Simulation summary

2H-AlN, potassium replacing aluminum (KAl), charge -1, spin 1/2, about Cs symmetry, nucleus: Al with 4 N at 1.88 to 1.91 Å, 3.19 Å from the atom with the most spin | r²SCAN on HSE06 geometries | quadrupole coupling eQVzz/h of ²⁷Al 2.48 MHz | net spin on the atom (in its Voronoi cell) -0.001 electrons
alpha-Al2O3 (No. 167), germanium replacing aluminum complexed with silicon replacing aluminum (GeAl–SiAl), charge -1, spin 1/2, about C3 symmetry, nucleus: Al with 6 O at 1.84 to 2.01 Å, 4.47 Å from the atom with the most spin, mean of 3 alike | r²SCAN on HSE06 geometries (remark: this charge is never the stable one) | quadrupole coupling eQVzz/h of ²⁷Al 2.38 MHz | net spin on the atom (in its Voronoi cell) 0.002 electrons